DFT results

According to DFT-r2SCAN, Pb4Se3S5 in No. 8 has an electronic density of states near the Fermi level (within about 0.4 eV) of 0.402 states/eV per atom, an ω_max(Γ) of the simulation cell of 263.0 cm⁻¹ and an energy relative to the composition-weighted average of PbS2 and PbSe2 in their Fd-3m forms of 1.149 meV atom⁻¹.
At the PET-OMat-S (machine-learned potential) level, MoSi2-type AlAu2 in I4/mmm (remark: without LO-TO splitting) shows a top zone-centre optical mode of 182 cm⁻¹.
According to DFT-r2SCAN, Hf5Co3 in P4/mmm has an E_f of -0.28 eV/atom.
At the DFT-r2SCAN level, Mg2PdIn in P4/mmm shows an electronic density of states near the Fermi level (within about 0.2 eV) of 0.300 states/eV per atom, a Fermi velocity averaged over the Fermi surface of 10.60 10⁵ m/s, a direction-averaged Drude plasma frequency of 7.419 eV, an in-plane Drude plasma frequency of 7.254 eV, a c-axis unscreened plasma energy of 7.739 eV and a ρ0λ averaged over transport directions of 10.36 10⁻¹⁶ Ω m².
At the DFT-HSE06 level, Pd5GaP (palladium gallium phosphide) in No. 123 shows a volume per atom of 14.7 Å³/atom.
As measured, unstrained SiO2 (amorphous) has a refractive index of 1.46 (infrared). As measured, unstrained SiO2 (α-quartz, P3121) has an exciton binding energy of 0.6 eV (single crystal, approximate, absorption edge minus first exciton peak). According to HSE06+BSE, β-cristobalite SiO2 in I-42d (+2% uniaxial strain along [110], other dimensions held) has a binding energy of the lowest zero-momentum exciton of 1.316 eV and a real part of the complex refractive index at 589 nm with excitonic effects of 1.528.
According to DFT-r2SCAN, intermetallic Pt6CdAg3 in No. 6 ((010)-plane biaxial strain: +0.75%) has an electronic density of states near the Fermi level (within about 0.2 eV) of 0.556 states/eV per atom, an E(ε) − E(0) of 1.892 meV atom⁻¹ and an avg. in-plane stress (+ = tension) of 2.340 GPa.
According to MACE-MPA-0 (machine-learned potential), GeBiO2I in I4mm has a volume per atom of 21.5 Å³/atom.
According to PET-OMAD-S (machine-learned potential), InGa3As4 (indium gallium arsenide) in No. 25 has a volume per atom of 24.0 Å³/atom.
At the DFT-r2SCAN level, intermetallic La4CuIn3 in No. 25 (under uniaxial strain of +1% in the [010] direction) shows an a-axis length of 4.581 angstrom, a b-axis lattice constant of 4.844 angstrom, a length of lattice vector c of 11.23 angstrom, a calculated density of 6.422 g/cm³, a mean nearest-neighbour distance of 2.987 angstrom and a min. La–1NN distance of 3.010 angstrom.
According to vdW-DF3-opt2, CaCuTeF in P4/nmm (-1.5% biaxial strain in the (001) plane) has an E(ε) − E(0) of 2.870 meV atom⁻¹ and an avg. in-plane stress (+ = tension) of -1.501 GPa.
According to r2SCAN+D3(BJ)-ATM, ZnCd2S3 (zinc cadmium sulfide) in No. 164 has a volume per atom of 18.7 Å³/atom.
At the PET-OMat-S (machine-learned potential) level, MgPb2Sn2S5 (magnesium lead tin sulfide) in No. 160 shows a B0 of 55 GPa.
According to DFT-PBEsol, intermetallic ScZnIn in No. 216 has a volume per atom of 20.7 Å³/atom.
At the DFT (LDA) level, In3AlP3Sb in No. 8 (remark: doubtful: it includes the strain energy of another functional's geometry) shows an E_f of -0.21 eV/atom.
According to r2SCAN-L, Lu3GeSe2 in No. 71 has an E_f of -1.55 eV/atom.
At the DFT-HSE06 level, CdZn2S2Se in C222 (+0.5% biaxial strain in the (001) plane) (remark: without LO-TO splitting) shows a top zone-centre optical mode of 315 cm⁻¹.
According to DFT-PBEsol, intermetallic Ir5Pt in No. 65 ((001)-plane biaxial strain: -1%) has an electronic density of states near the Fermi level (within about 0.2 eV) of 0.977 states/eV per atom, an E(ε) − E(0) of 5.843 meV atom⁻¹ and an avg. in-plane stress (+ = tension) of -6.702 GPa.
At the PET-OMat-S (machine-learned potential) level, intermetallic Zr2Ru3Sn in No. 164 shows a B0 of 180 GPa.
According to vdW-DF-C09, Cs2K2OCl2 in No. 139 has an average electron effective mass of 0.40 m_e.
At the PET-MAD-S 1.6 (machine-learned potential) level, Li3Ag2AuAt6 in P31m shows a vt (polycrystal) of 0.596 km/s and a Debye temperature (elastic) of 60.33 K.
According to MACE-MPA-0 (machine-learned potential), LaYS2 (lanthanum yttrium sulfide) in No. 123 has a B0 of 85 GPa.
According to PET-MAD-S 1.6 (machine-learned potential), ZnTiF6 (zinc titanium fluoride) in No. 225 ((001)-plane biaxial strain: -1.5%) has an E(ε) − E(0) of 4.950 meV atom⁻¹ and an avg. in-plane stress (+ = tension) of -3.786 GPa.
At the DFT-PBEsol level, CsNaSe in P-6m2 shows a static relative permittivity of 10.7.